DFT results

With HSE06, we obtain for indium vanadate-III a computed minimum vertical band gap of 4.840 eV, a G_Hill of 46.33 GPa, a Young's modulus E in the Hill approximation of 118.7 GPa, a Poisson's ratio from the Hill-averaged bulk and shear moduli of 0.281, a polycrystalline longitudinal elastic wave velocity v_l of 5.707 km s⁻¹ and a transverse elastic wave velocity in the polycrystal of 3.150 km s⁻¹.
With evGW0@PBEsol, we obtain for a free-standing 2D crystal of Mo2S6W (+4.5% biaxial strain in its plane) a computed minimum vertical band gap of 1.780 eV.
Calculations on H-type lanthanum disilicate (+0.8% uniaxial strain along [010]) with HSE06 yield a computed minimum vertical band gap of 6.861 eV.
Calculations on In2HfBr2I4 (space group C2/m) with HSE06 yield a computed minimum vertical band gap of 2.940 eV and a hole eff. mass (directional harmonic avg.) of 0.813 m_0.